Simulation summary

Calculations on Mn2CuAl3 (001) (space group C2/m, no. 12) with r²SCAN yield a surface energy of 1.78 J/m².